Relaxed structures from a DFT study of interstitial H in amorphous Sn-Zn oxide (Sn:Zn = 1:1)

They can include metastable forms and reference structures, such as a clean host or a free molecule. Learned potentials proposed many of the starting structures, and made any amorphous part.

A periodic cell (HO93Sn31Zn31, charge +1), relaxed in r2SCAN:
156
Lattice="12.5243 0 0 0 12.5243 0 0 0 12.5243" pbc="T T T"
Sn 11.845 5.915 0.028
Zn 4.937 5.542 0.123
O 8.852 7.961 0.11
Sn 6.037 1.855 0.163
O 1.024 6.884 0.19
Zn 1.102 10.312 0.163
O 7.875 3.117 0.258
Sn 4.301 8.72 0.257
O 4.047 1.39 0.429
O 6.292 8.84 0.418
Zn 8.268 11.482 0.367
O 9.789 0.287 0.51
O 1.533 2.196 0.826
Zn 2.631 0.27 1.074
Sn 3.272 3.166 1.134
O 5.247 3.783 1.237
O 4.063 6.966 1.254
Zn 2.155 6.25 1.547
O 11.098 7.193 1.46
O 12.214 4.767 1.675
Sn 12.44 2.805 1.835
Zn 11.633 9.061 1.809
O 0.774 9.939 2.021
O 6.453 1.641 2.145
O 10.312 2.63 2.116
Zn 8.626 3.769 2.059
Sn 9.09 7.333 2.099
O 4.37 9.536 2.227
O 7.834 10.89 2.165
O 12.264 0.776 2.265
O 2.408 4.519 2.338
Zn 6.451 9.505 2.25
Sn 10.245 0.658 2.411
O 9.508 5.456 2.668
O 7.234 7.697 2.792
O 9.933 8.988 2.783
O 10.875 11.32 2.835
O 2.398 11.981 2.828
Zn 6.837 0.036 3.016
O 3.709 2.342 3.132
Zn 11.505 5.864 3.124
Zn 4.077 7.601 3.158
Sn 0.416 11.537 3.175
Sn 5.652 3.211 3.317
O 2.165 7.215 3.254
O 7.481 3.997 3.596
O 8.727 0.31 3.659
O 0.598 2.928 3.744
Sn 9.175 10.556 3.735
Sn 3.768 10.857 3.772
O 5.699 11.269 3.862
Sn 2.511 3.723 4.201
O 4.437 4.538 4.403
O 12.001 7.077 4.54
O 0.147 9.906 4.519
Sn 1.218 8.193 4.622
Zn 8.711 5.112 4.652
O 9.12 7.163 4.722
O 5.159 7.471 4.719
Sn 7.158 7.732 4.84
O 2.99 9.352 4.791
O 7.739 9.65 4.821
O 5.904 2.047 4.966
O 0.219 12.447 5.046
Zn 12.286 1.892 5.183
Zn 4.189 1.328 5.284
O 1.589 5.071 5.425
O 9.944 11.357 5.437
O 3.597 12.059 5.427
Zn 9.075 0.623 5.632
O 10.433 5.025 5.733
Zn 6.46 10.879 5.67
O 2.642 2.405 5.809
H 0.839 4.505 5.757
O 10.399 1.943 5.884
Zn 5.052 5.564 5.895
O 7.066 6.001 5.917
Sn 10.641 7.078 6.096
Sn 11.743 10.821 6.086
Zn 3.988 8.356 6.229
Zn 1.925 12.182 6.222
O 7.327 0.017 6.255
Zn 6.843 2.733 6.446
O 1.711 7.799 6.52
O 0.132 3.218 6.622
O 10.799 9.071 6.562
O 5.634 9.382 6.647
Sn 10.689 3.555 7.135
O 0.999 10.578 7.129
Zn 2.05 5.949 7.152
O 8.548 3.68 7.334
O 3.952 6.587 7.259
O 5.851 4.284 7.353
O 9.114 6.773 7.628
O 1.141 0.686 7.709
Sn 1.831 2.579 7.699
O 11.877 7.047 7.833
Sn 7.482 5.549 7.907
Zn 0.634 8.579 7.922
O 7.894 10.385 7.907
Zn 9.713 9.922 7.999
O 11.222 11.414 8.011
O 6.577 1.798 8.234
Sn 7.225 12.339 8.229
O 3.742 2.145 8.391
O 1.78 4.454 8.385
Sn 6.252 9.324 8.545
O 6.3 7.134 8.664
O 11.254 2.36 8.794
Zn 10.688 0.533 8.927
O 10.666 4.813 8.946
Sn 0.689 11.593 8.922
Zn 8.337 2.507 8.971
O 4.184 8.916 9.043
O 8.813 0.586 9.066
Sn 5.323 3.243 9.059
Sn 10.397 6.793 9.234
O 5.76 11.352 9.153
Sn 4.306 6.808 9.283
O 10.078 8.788 9.495
O 7.115 4.311 9.638
O 1.158 9.596 9.595
O 2.636 11.945 9.613
O 4.251 4.811 9.737
O 2.336 6.621 9.882
Zn 3.45 1.217 10.159
Sn 3.128 10.143 10.243
O 1.838 2.44 10.288
O 8.577 6.46 10.326
O 12.056 12.479 10.342
Sn 2.226 4.536 10.387
O 7.027 9.28 10.393
Sn 11.256 3.549 10.452
O 9.256 2.965 10.594
O 5.25 2.169 10.788
O 0.27 4.74 11.033
O 11.47 7.29 10.999
Zn 1.19 7.724 10.989
Zn 6.228 11.09 11.097
O 4.973 7.269 11.216
Sn 8.261 4.657 11.339
Sn 7.086 7.627 11.505
Sn 10.188 8.955 11.463
O 9.29 10.727 11.458
Zn 0.759 1.272 11.556
O 4.484 10.487 11.673
Zn 10.976 11.738 11.785
O 2.439 9.049 11.877
O 10.239 4.835 11.958
O 11.613 2.317 12.066
O 6.828 0.055 12.174
O 3.162 4.573 12.184
Zn 9.577 2.065 12.334
O 1.511 12.099 12.251
O 6.943 5.791 12.377
O 11.681 9.908 12.386

A periodic cell (HO93Sn31Zn31, charge +1), relaxed in HSE06:
156
Lattice="12.5243 0 0 0 12.5243 0 0 0 12.5243" pbc="T T T"
Sn 11.836 5.891 0.024
Zn 4.934 5.548 0.135
O 8.843 7.966 0.103
Sn 6.026 1.86 0.17
O 1.007 6.851 0.201
Sn 4.3 8.716 0.247
Zn 1.101 10.317 0.161
O 7.867 3.12 0.253
Zn 8.275 11.503 0.349
O 4.037 1.415 0.444
O 6.28 8.82 0.412
O 9.802 0.293 0.496
O 1.515 2.222 0.865
Zn 2.61 0.296 1.089
Sn 3.265 3.179 1.141
O 5.233 3.789 1.258
O 4.048 6.984 1.251
O 11.087 7.184 1.441
Zn 2.153 6.259 1.568
O 12.193 4.759 1.684
Zn 11.624 9.062 1.788
Sn 12.453 2.817 1.902
O 0.758 9.949 2.018
O 6.436 1.646 2.14
O 10.329 2.616 2.103
Zn 8.633 3.774 2.058
Sn 9.091 7.337 2.065
O 4.372 9.545 2.214
Zn 6.458 9.502 2.234
O 7.843 10.89 2.155
O 12.264 0.789 2.321
Sn 10.258 0.646 2.387
O 2.403 4.517 2.351
O 9.493 5.481 2.672
O 7.259 7.694 2.784
O 9.929 8.975 2.776
O 10.878 11.311 2.81
O 2.391 11.955 2.831
Zn 6.847 0.039 3.006
O 3.709 2.355 3.144
Zn 11.488 5.892 3.121
Zn 4.063 7.64 3.166
Sn 0.412 11.528 3.18
Sn 5.656 3.217 3.314
O 2.155 7.225 3.272
O 8.751 0.305 3.633
O 7.479 3.997 3.588
Sn 9.178 10.547 3.708
O 0.613 2.942 3.781
Sn 3.767 10.85 3.767
O 5.686 11.283 3.854
Sn 2.528 3.735 4.209
O 4.447 4.537 4.402
O 0.166 9.905 4.525
O 12.003 7.079 4.562
Sn 1.214 8.191 4.641
Zn 8.712 5.118 4.656
O 5.189 7.493 4.712
O 9.131 7.171 4.757
Sn 7.18 7.726 4.818
O 3.007 9.335 4.775
O 7.733 9.644 4.787
O 5.9 2.054 4.953
O 0.21 12.432 5.046
Zn 4.175 1.323 5.217
Zn 12.287 1.887 5.208
O 1.608 5.056 5.445
O 9.957 11.325 5.4
O 3.583 12.058 5.399
Zn 9.099 0.6 5.61
Zn 6.466 10.878 5.656
O 2.654 2.416 5.805
H 0.859 4.494 5.767
O 10.433 5.028 5.754
O 10.397 1.949 5.888
Zn 5.063 5.576 5.892
O 7.071 6.012 5.914
Sn 10.645 7.071 6.116
Sn 11.746 10.815 6.079
Zn 4.016 8.367 6.231
Zn 1.922 12.178 6.218
O 7.345 0.011 6.262
Zn 6.809 2.723 6.46
O 1.691 7.803 6.527
O 0.132 3.215 6.645
O 10.839 9.064 6.585
O 5.629 9.418 6.675
Sn 10.684 3.555 7.135
O 0.996 10.595 7.125
Zn 2.058 5.955 7.165
O 8.548 3.689 7.336
O 3.953 6.597 7.262
O 5.854 4.289 7.362
O 9.107 6.756 7.643
O 1.18 0.699 7.722
Sn 1.854 2.589 7.677
O 11.851 7.037 7.846
Sn 7.478 5.543 7.897
Zn 0.597 8.584 7.917
O 7.902 10.381 7.922
Zn 9.727 9.92 8.01
O 11.231 11.422 7.984
O 6.574 1.795 8.246
Sn 7.238 12.334 8.223
O 3.748 2.172 8.404
O 1.797 4.438 8.394
Sn 6.257 9.328 8.552
O 6.299 7.132 8.654
O 11.213 2.372 8.786
Zn 10.694 0.532 8.916
O 10.665 4.817 8.946
Sn 0.702 11.599 8.909
Zn 8.342 2.505 8.963
O 8.814 0.581 9.056
Sn 5.334 3.251 9.072
O 4.192 8.906 9.053
O 5.781 11.358 9.147
Sn 10.381 6.782 9.244
Sn 4.319 6.799 9.282
O 10.078 8.771 9.503
O 7.112 4.331 9.632
O 1.161 9.612 9.575
O 2.632 11.925 9.637
O 4.253 4.81 9.737
O 2.353 6.601 9.882
Zn 3.446 1.222 10.146
Sn 3.115 10.115 10.229
O 1.861 2.446 10.325
O 8.576 6.464 10.347
O 12.061 12.455 10.314
Sn 11.242 3.556 10.437
Sn 2.23 4.521 10.39
O 7.011 9.268 10.395
O 9.24 2.987 10.589
O 5.268 2.184 10.801
O 0.265 4.733 11.021
O 11.446 7.267 11.006
Zn 1.216 7.679 11.012
Zn 6.192 11.105 11.091
O 4.974 7.268 11.21
Sn 8.253 4.658 11.332
Sn 7.078 7.622 11.499
Sn 10.188 8.936 11.46
O 9.302 10.705 11.466
Zn 0.747 1.29 11.563
O 4.463 10.463 11.657
Zn 10.986 11.717 11.766
O 2.435 9.042 11.87
O 11.598 2.312 12.005
O 10.23 4.827 11.959
O 6.8 0.053 12.193
O 3.162 4.564 12.184
Zn 9.593 2.088 12.331
O 1.464 12.123 12.292
O 6.941 5.791 12.361
O 11.681 9.88 12.369

A periodic cell (HO93Sn31Zn31, charge +1), relaxed in r2SCAN:
156
Lattice="12.5243 0 0 0 12.5243 0 0 0 12.5243" pbc="T T T"
Sn 5.984 1.849 0.142
Zn 4.891 5.551 0.103
O 7.824 3.08 0.165
O 1.028 6.844 0.198
Zn 1.095 10.353 0.16
Sn 4.22 8.754 0.299
Zn 8.257 11.434 0.336
O 6.21 8.853 0.428
O 9.786 0.26 0.461
O 4.002 1.427 0.476
O 1.468 2.249 0.92
O 10.931 7.447 0.958
Zn 2.597 0.303 1.129
Sn 3.24 3.206 1.168
O 5.239 3.812 1.25
O 4.048 6.97 1.272
Zn 2.131 6.304 1.605
O 11.902 4.827 1.672
Zn 11.666 9.063 1.795
Sn 12.362 2.856 1.885
Zn 8.511 3.7 1.929
H 10.937 5 2.014
Sn 9.118 7.292 1.967
O 0.787 9.956 2.023
O 6.452 1.65 2.13
O 10.25 2.61 2.058
O 4.338 9.566 2.24
O 7.856 10.829 2.151
O 9.497 5.378 2.329
Zn 6.433 9.477 2.26
Sn 10.221 0.631 2.369
O 2.289 4.535 2.355
O 12.23 0.861 2.483
O 7.277 7.658 2.723
O 10.871 11.273 2.71
O 9.989 8.881 2.809
O 2.373 12.009 2.876
Zn 6.841 0.012 2.97
O 3.712 2.422 3.139
O 2.176 7.363 3.214
Zn 4.097 7.612 3.166
Sn 0.394 11.515 3.207
Sn 5.699 3.225 3.309
O 8.705 0.314 3.601
O 7.562 3.977 3.587
Sn 9.204 10.486 3.691
O 0.376 3.207 3.83
Sn 3.771 10.885 3.792
O 5.72 11.246 3.84
Sn 2.638 3.836 4.241
O 4.565 4.613 4.367
Zn 9.01 5.019 4.375
O 0.09 9.871 4.532
O 9.149 6.986 4.611
O 12.134 6.985 4.716
O 5.191 7.54 4.695
Sn 1.248 8.198 4.682
Sn 7.208 7.639 4.773
O 2.963 9.429 4.839
O 7.788 9.562 4.809
Zn 12.464 4.925 4.903
O 5.928 2.101 4.984
O 0.221 12.421 5.074
Zn 12.242 1.824 5.164
O 1.8 5.248 5.328
O 9.98 11.406 5.316
Zn 4.241 1.353 5.37
O 3.622 12.099 5.445
Zn 9.024 0.617 5.572
Zn 6.495 10.801 5.638
O 10.603 4.943 5.658
O 2.661 2.448 5.766
O 10.351 1.923 5.872
Zn 5.099 5.596 5.943
Sn 10.626 7.143 6.041
O 7.01 6.158 6.098
Sn 11.692 10.797 6.106
Zn 3.973 8.367 6.245
Zn 1.935 12.132 6.224
O 7.317 12.484 6.206
Zn 6.883 2.852 6.435
O 10.613 9.116 6.504
O 0.101 3.196 6.567
O 1.843 7.839 6.571
O 5.555 9.448 6.68
Zn 2.08 5.919 7.124
O 0.959 10.577 7.134
Sn 10.678 3.489 7.165
O 3.988 6.576 7.289
O 8.581 3.727 7.371
O 5.878 4.319 7.385
O 9.22 6.747 7.512
Sn 1.802 2.595 7.624
O 1.143 0.689 7.682
O 11.92 7.148 7.763
O 7.854 10.383 7.922
Sn 7.535 5.61 8.031
Zn 0.738 8.583 7.955
O 11.171 11.383 8.028
Zn 9.664 9.87 8.088
O 6.537 1.789 8.152
Sn 7.175 12.341 8.181
O 3.698 2.146 8.35
O 1.758 4.438 8.375
Sn 6.183 9.365 8.553
O 11.266 2.293 8.79
O 6.295 7.168 8.826
O 10.861 4.789 8.851
Sn 0.655 11.618 8.917
Zn 10.613 0.495 8.96
Zn 8.271 2.492 8.969
Sn 5.287 3.22 9.034
O 8.74 0.571 9.091
Sn 10.473 6.761 9.14
O 4.13 8.923 9.05
O 5.701 11.398 9.144
Sn 4.266 6.807 9.297
O 9.956 8.688 9.558
O 1.148 9.629 9.601
O 2.589 11.96 9.632
O 7.054 4.156 9.661
O 4.234 4.798 9.748
O 2.302 6.601 9.875
O 8.593 6.201 9.968
Zn 3.408 1.209 10.128
Sn 3.094 10.155 10.249
O 1.836 2.436 10.342
O 12.028 12.484 10.342
Sn 11.273 3.531 10.421
Sn 2.224 4.511 10.382
O 6.929 9.353 10.407
O 9.287 2.949 10.549
O 5.193 2.095 10.755
O 11.592 7.262 10.848
Zn 1.181 7.721 10.986
O 0.286 4.692 11.06
Zn 6.141 11.153 11.091
O 4.844 7.31 11.242
Sn 8.244 4.628 11.266
Sn 6.919 7.679 11.459
Sn 10.234 8.818 11.538
O 9.305 10.597 11.517
Zn 0.728 1.3 11.587
O 4.413 10.529 11.698
Zn 10.957 11.658 11.742
O 10.229 4.887 11.835
O 2.39 9.057 11.885
O 11.592 2.336 12.074
O 6.796 0.04 12.22
O 3.148 4.57 12.194
O 6.87 5.785 12.188
Zn 9.565 2.018 12.264
O 11.739 9.9 12.305
O 1.454 12.162 12.32
Sn 11.841 5.943 12.457
O 8.7 7.84 12.463

A periodic cell (HO93Sn31Zn31, charge +1), relaxed in HSE06:
156
Lattice="12.5243 0 0 0 12.5243 0 0 0 12.5243" pbc="T T T"
Sn 5.976 1.851 0.15
Zn 4.881 5.561 0.119
O 7.811 3.087 0.155
O 1.005 6.818 0.215
Zn 1.083 10.366 0.155
Sn 4.202 8.764 0.306
Zn 8.258 11.446 0.326
O 9.792 0.261 0.445
O 6.184 8.858 0.448
O 3.999 1.453 0.511
O 10.913 7.438 0.92
O 1.456 2.277 0.959
Zn 2.576 0.328 1.139
Sn 3.237 3.22 1.185
O 5.226 3.83 1.275
O 4.027 6.993 1.275
O 11.892 4.806 1.649
Zn 2.118 6.313 1.629
Zn 11.658 9.056 1.764
Sn 12.365 2.855 1.933
Zn 8.517 3.705 1.916
Sn 9.116 7.289 1.936
O 10.266 2.591 2.026
H 10.944 4.992 1.997
O 0.765 9.966 2.017
O 6.44 1.663 2.127
O 4.32 9.58 2.233
O 7.868 10.835 2.155
Sn 10.227 0.616 2.343
O 9.501 5.391 2.317
Zn 6.431 9.49 2.275
O 2.306 4.541 2.382
O 12.221 0.854 2.5
O 7.3 7.657 2.719
O 10.868 11.265 2.698
O 9.985 8.864 2.788
O 2.359 11.987 2.873
Zn 6.851 0.027 2.979
O 3.723 2.442 3.164
O 2.167 7.36 3.244
Zn 4.082 7.642 3.178
Sn 0.383 11.507 3.208
Sn 5.711 3.241 3.307
O 8.724 0.335 3.578
O 7.565 3.994 3.569
Sn 9.21 10.464 3.668
O 0.361 3.212 3.848
Sn 3.764 10.885 3.784
O 5.708 11.246 3.827
Sn 2.673 3.865 4.256
O 4.589 4.618 4.385
Zn 9.036 5.024 4.357
O 0.108 9.872 4.538
O 9.157 6.983 4.629
O 12.146 6.992 4.749
O 5.22 7.562 4.685
Sn 1.25 8.204 4.702
Sn 7.227 7.628 4.761
O 2.978 9.421 4.823
O 7.786 9.551 4.781
Zn 12.476 4.923 4.927
O 5.935 2.112 4.97
O 0.206 12.41 5.069
Zn 12.228 1.822 5.179
Zn 4.228 1.36 5.291
O 9.985 11.378 5.28
O 1.811 5.236 5.351
O 3.605 12.11 5.408
Zn 9.04 0.594 5.55
Zn 6.498 10.788 5.63
O 10.614 4.94 5.666
O 2.675 2.47 5.761
O 10.342 1.928 5.884
Zn 5.119 5.61 5.966
Sn 10.63 7.142 6.049
O 7.012 6.197 6.127
Sn 11.688 10.791 6.097
Zn 1.928 12.133 6.213
O 7.33 12.468 6.215
Zn 3.992 8.377 6.251
Zn 6.85 2.848 6.456
O 10.627 9.112 6.502
O 0.101 3.182 6.587
O 1.852 7.849 6.574
O 5.549 9.474 6.712
Zn 2.097 5.924 7.142
O 0.951 10.59 7.125
Sn 10.675 3.489 7.165
O 3.995 6.586 7.309
O 8.588 3.74 7.386
O 5.892 4.329 7.409
O 9.237 6.741 7.506
Sn 1.822 2.605 7.603
O 1.18 0.699 7.69
O 11.915 7.157 7.764
O 7.854 10.374 7.947
Sn 7.551 5.609 8.04
Zn 0.734 8.588 7.95
O 11.177 11.384 8
Zn 9.667 9.849 8.089
O 6.53 1.781 8.163
Sn 7.182 12.334 8.177
O 3.7 2.175 8.363
O 1.776 4.423 8.384
Sn 6.185 9.366 8.57
O 11.231 2.299 8.784
O 10.899 4.789 8.833
O 6.299 7.167 8.845
Zn 10.615 0.489 8.939
Sn 0.667 11.621 8.901
Zn 8.27 2.487 8.968
O 8.738 0.564 9.076
Sn 5.293 3.223 9.054
Sn 10.48 6.746 9.131
O 4.139 8.915 9.073
O 5.718 11.401 9.142
Sn 4.28 6.8 9.311
O 9.948 8.661 9.563
O 1.156 9.646 9.582
O 2.586 11.942 9.645
O 7.043 4.143 9.671
O 4.235 4.797 9.758
O 8.618 6.139 9.916
O 2.32 6.583 9.884
Zn 3.401 1.21 10.109
Sn 3.081 10.136 10.243
O 12.027 12.452 10.312
O 1.855 2.441 10.374
Sn 11.262 3.537 10.401
Sn 2.228 4.497 10.389
O 6.906 9.349 10.423
O 9.28 2.963 10.545
O 5.195 2.097 10.773
O 11.584 7.242 10.84
O 0.281 4.688 11.043
Zn 1.201 7.681 11.012
Zn 6.102 11.173 11.089
Sn 8.236 4.624 11.251
O 4.833 7.32 11.256
Sn 6.886 7.7 11.49
Sn 10.231 8.792 11.531
O 9.31 10.565 11.537
Zn 0.719 1.311 11.586
O 4.388 10.514 11.693
Zn 10.956 11.631 11.721
O 10.218 4.885 11.824
O 2.379 9.057 11.884
O 11.587 2.333 12.015
O 6.773 0.039 12.238
O 3.143 4.561 12.201
O 6.87 5.797 12.153
Zn 9.586 2.037 12.262
O 11.737 9.87 12.281
O 1.425 12.182 12.343
Sn 11.831 5.923 12.438
O 8.684 7.833 12.448

A periodic cell (HO93Sn31Zn31, charge +1), relaxed in r2SCAN:
156
Lattice="12.5243 0 0 0 12.5243 0 0 0 12.5243" pbc="T T T"
Sn 11.873 5.903 0.029
Sn 5.963 1.825 0.118
O 7.809 3.031 0.11
Zn 4.829 5.533 0.083
Zn 1.1 10.324 0.148
O 1.029 6.907 0.174
Sn 4.186 8.757 0.304
Zn 8.264 11.458 0.312
O 9.807 0.273 0.411
O 6.183 8.867 0.45
O 3.98 1.394 0.455
O 1.476 2.215 0.945
O 10.912 7.455 0.994
Zn 2.581 0.302 1.162
Sn 3.244 3.179 1.165
O 5.24 3.772 1.203
O 4.028 6.96 1.251
O 12.224 4.825 1.607
Zn 2.065 6.273 1.601
Zn 11.7 9.047 1.778
O 10.254 2.634 1.897
Sn 12.386 2.923 1.9
Zn 8.525 3.749 1.879
O 0.793 9.975 2.019
O 6.421 1.606 2.099
O 7.865 10.84 2.128
Sn 9.158 7.308 2.156
O 4.303 9.567 2.234
Sn 10.222 0.675 2.327
Zn 6.413 9.513 2.277
O 2.451 4.563 2.374
O 9.358 5.403 2.409
O 12.213 0.936 2.562
O 10.88 11.318 2.66
O 7.27 7.748 2.764
O 10.047 8.937 2.851
O 2.366 12.018 2.905
Zn 6.84 12.514 2.943
O 3.727 2.381 3.149
Zn 4.093 7.564 3.141
O 2.164 7.379 3.184
Sn 0.38 11.535 3.201
Sn 5.711 3.175 3.301
O 8.71 0.319 3.564
O 7.576 3.867 3.584
Sn 9.216 10.541 3.675
O 0.444 3.241 3.833
Sn 3.767 10.873 3.789
O 5.73 11.205 3.827
Sn 2.662 3.827 4.249
Zn 8.981 5.014 4.349
O 4.602 4.561 4.393
O 0.098 9.882 4.521
O 9.131 7.026 4.588
Zn 12.467 4.996 4.741
O 12.133 7.018 4.667
O 5.169 7.513 4.684
Sn 1.261 8.215 4.665
Sn 7.183 7.706 4.814
O 7.833 9.609 4.833
O 2.973 9.426 4.854
O 5.943 2.038 4.973
Zn 12.276 1.819 5.102
O 0.244 12.416 5.082
Zn 4.235 1.331 5.326
O 1.796 5.25 5.303
O 10.016 11.448 5.292
Zn 9.03 0.644 5.532
O 3.646 12.07 5.455
O 10.62 4.964 5.589
Zn 6.514 10.823 5.641
O 10.342 1.982 5.697
O 2.683 2.436 5.768
Zn 5.117 5.583 5.938
Sn 10.635 7.145 6.006
O 7.021 6.175 6.09
Sn 11.696 10.792 6.099
Zn 3.991 8.346 6.234
Zn 1.949 12.113 6.221
O 7.369 12.476 6.233
Zn 6.877 2.815 6.424
O 1.851 7.827 6.55
O 10.61 9.114 6.474
O 0.111 3.14 6.552
O 5.653 9.365 6.641
Sn 10.677 3.478 7.045
Zn 2.072 5.909 7.095
O 0.958 10.563 7.131
O 3.994 6.559 7.28
O 8.596 3.707 7.354
O 5.904 4.31 7.385
O 9.26 6.719 7.473
Sn 1.795 2.577 7.604
O 1.166 0.659 7.687
O 11.937 7.151 7.739
Zn 0.754 8.575 7.932
Sn 7.565 5.589 7.999
O 7.887 10.393 7.971
O 11.163 11.329 8.033
O 6.535 1.77 8.134
Zn 9.675 9.791 8.086
Sn 7.181 12.345 8.208
O 3.664 2.131 8.371
O 1.746 4.433 8.352
Sn 6.212 9.344 8.546
O 11.162 2.157 8.629
O 11.001 4.722 8.744
O 6.319 7.14 8.845
Sn 0.647 11.601 8.914
Zn 10.535 0.368 9
Zn 8.333 2.509 8.993
Sn 5.269 3.183 9.017
O 4.14 8.917 8.996
Sn 10.512 6.683 9.11
O 5.69 11.369 9.115
O 8.686 0.595 9.229
Sn 4.272 6.797 9.282
O 9.939 8.602 9.555
O 1.156 9.601 9.585
O 7.044 4.006 9.657
O 4.228 4.787 9.737
O 2.559 11.95 9.678
O 8.645 6.012 9.845
O 2.294 6.604 9.859
Zn 3.35 1.21 10.136
Sn 11.487 3.358 10.194
Sn 3.109 10.132 10.222
O 1.692 2.459 10.272
O 12.007 12.451 10.333
Sn 2.196 4.537 10.358
O 6.925 9.345 10.414
O 9.463 3.13 10.562
O 5.129 2.066 10.741
O 11.532 7.166 10.882
O 0.201 4.728 11.01
Zn 1.147 7.731 10.958
Zn 6.128 11.142 11.074
Sn 8.139 4.565 11.232
O 4.801 7.352 11.225
Sn 6.865 7.698 11.502
Sn 10.225 8.761 11.539
O 9.309 10.543 11.541
Zn 0.739 1.265 11.632
O 4.407 10.52 11.683
Zn 10.968 11.608 11.759
O 11.627 2.342 11.943
O 2.385 9.062 11.859
O 6.774 5.766 12.088
O 6.788 0.025 12.188
Zn 9.649 2.069 12.24
O 3.098 4.535 12.17
O 9.848 5.282 12.2
H 9.469 6.189 12.337
O 11.759 9.845 12.26
O 8.697 7.719 12.436
O 1.404 12.152 12.379

A periodic cell (HO93Sn31Zn31, charge -1), relaxed in r2SCAN:
156
Lattice="12.5243 0 0 0 12.5243 0 0 0 12.5243" pbc="T T T"
Sn 6.026 1.847 0.145
O 7.821 3.078 0.123
Zn 4.906 5.557 0.125
Sn 11.832 5.943 0.073
O 0.979 6.983 0.246
Zn 1.1 10.355 0.166
Sn 4.198 8.74 0.281
O 6.183 8.769 0.411
Zn 8.323 11.529 0.417
O 4.061 1.432 0.502
O 9.827 0.289 0.722
O 10.882 7.545 0.925
O 1.573 2.233 0.969
Zn 2.589 0.358 1.138
Sn 3.3 3.219 1.19
O 5.283 3.832 1.279
O 4.015 6.972 1.264
Zn 2.052 6.279 1.599
O 12.268 4.867 1.667
Sn 12.356 2.907 1.75
Zn 11.621 9.136 1.812
O 10.19 2.714 1.916
Zn 8.486 3.803 1.881
Sn 9.046 7.395 1.911
O 0.738 10.028 2.031
O 6.473 1.661 2.14
O 7.771 10.775 2.117
Zn 6.372 9.463 2.224
O 4.304 9.588 2.22
O 9.326 5.507 2.267
O 2.541 4.621 2.396
O 12.25 0.952 2.467
Sn 10.2 0.88 2.778
O 7.229 7.713 2.756
O 9.927 8.979 2.783
O 10.852 11.43 2.899
O 2.368 12.034 2.873
Zn 6.774 12.489 2.891
Zn 4.065 7.59 3.141
O 3.741 2.401 3.197
O 2.14 7.363 3.22
Sn 0.364 11.609 3.202
Sn 5.71 3.218 3.346
O 7.56 3.973 3.593
O 8.544 0.123 3.675
Sn 9.14 10.594 3.704
O 0.501 3.276 3.753
Sn 3.747 10.905 3.797
O 5.68 11.264 3.884
Zn 9.028 5.087 4.249
Sn 2.623 3.841 4.258
O 4.566 4.586 4.454
Zn 12.447 5.068 4.494
O 0.091 9.917 4.529
O 12.097 7.053 4.63
O 10.401 1.757 4.657
O 9.112 7.021 4.676
O 5.148 7.577 4.673
Sn 1.232 8.259 4.663
Sn 7.174 7.714 4.798
O 2.948 9.45 4.847
O 7.783 9.612 4.855
Zn 12.32 1.89 5.019
O 5.919 2.1 5.028
O 0.271 12.445 5.104
Zn 4.211 1.371 5.345
O 1.695 5.203 5.351
O 10.67 4.939 5.514
O 9.928 11.347 5.466
O 3.601 12.115 5.462
Zn 9.149 0.656 5.692
Zn 6.51 10.876 5.671
O 2.587 2.426 5.778
Zn 5.073 5.614 5.987
Sn 10.648 7.13 6.035
Sn 11.707 10.828 6.111
O 6.896 6.366 6.221
Zn 3.967 8.375 6.231
Zn 1.931 12.142 6.272
O 7.388 12.504 6.302
Zn 6.914 2.889 6.426
O 1.786 7.857 6.552
O 10.787 9.069 6.604
O 12.444 2.945 6.7
O 5.544 9.471 6.679
Sn 10.561 3.584 7.053
O 8.503 3.967 7.09
Zn 1.984 5.934 7.115
O 0.953 10.598 7.165
O 3.929 6.596 7.296
O 5.863 4.347 7.405
O 9.281 6.741 7.516
O 9.88 1.748 7.568
Sn 1.792 2.573 7.645
O 1.149 0.677 7.763
O 11.976 7.012 7.775
Zn 0.664 8.597 7.933
O 7.862 10.338 7.934
Sn 7.554 5.622 8.012
Zn 9.674 9.826 8.082
O 11.168 11.355 8.069
O 6.642 1.807 8.162
O 3.728 2.14 8.339
Sn 7.215 12.322 8.261
O 1.733 4.415 8.376
Sn 6.166 9.373 8.555
O 10.813 4.641 8.816
O 6.306 7.152 8.92
Zn 10.438 0.421 8.966
Zn 8.42 2.353 8.96
Sn 5.346 3.2 9.03
O 4.115 8.914 9.04
Sn 0.598 11.616 8.971
Sn 10.514 6.698 9.158
O 5.686 11.389 9.152
Sn 4.25 6.792 9.295
H 11.982 2.332 9.396
O 8.6 0.351 9.529
O 7.177 4.065 9.602
O 9.994 8.654 9.559
O 1.116 9.621 9.602
O 4.254 4.777 9.735
O 2.566 11.953 9.65
O 8.645 6.14 9.93
O 2.296 6.581 9.88
Zn 3.454 1.19 10.114
Sn 3.085 10.15 10.241
O 11.926 0.024 10.344
O 1.921 2.43 10.392
Sn 2.251 4.5 10.396
O 6.926 9.357 10.404
Sn 11.39 3.519 10.505
O 9.432 2.842 10.578
O 5.226 2.081 10.747
O 11.581 7.212 10.875
Zn 1.148 7.692 10.987
O 0.336 4.764 11.096
Zn 6.183 11.141 11.114
Sn 8.3 4.562 11.226
O 4.802 7.297 11.234
Sn 6.888 7.646 11.397
Sn 10.25 8.83 11.543
Zn 0.785 1.305 11.608
O 9.321 10.608 11.596
O 4.43 10.505 11.675
O 10.272 4.859 11.832
O 2.38 9.065 11.864
Zn 10.928 11.738 11.892
O 6.861 5.738 12.073
O 11.723 2.363 12.231
O 3.179 4.575 12.201
O 6.776 0.013 12.281
O 11.757 9.945 12.284
O 1.489 12.16 12.303
Zn 9.667 2.016 12.431
O 8.665 7.831 12.395
